formula  system  theory  remark  log10 of the effective defect diffusivity in cm²/s at 100 °C, Fermi level at the conduction band minimum, including trapping at charge -1  log10 of the effective defect diffusivity in cm²/s at 200 °C, Fermi level at the conduction band minimum, including trapping at charge -1  log10 of the effective defect diffusivity in cm²/s at 300 °C, Fermi level at the conduction band minimum, including trapping at charge -1  log10 of the effective defect diffusivity in cm²/s at 400 °C, Fermi level at the conduction band minimum, including trapping at charge -1
H interstitial defect in a low-density amorphous InGaZnO4 network (5.24 g cm⁻³)  S6 (168-atom structural model)  HISS + transition-state theory with r²SCAN prefactors  a learned potential made the glass; the activation energy is too high, to judge by measurements  -21.7  -17.5  -14.8  -12.9